DFT results

Sr2GeO4 (space group P21/m), (110) surface, 7.9 Å film by AM05 => ionization potential 3.43 eV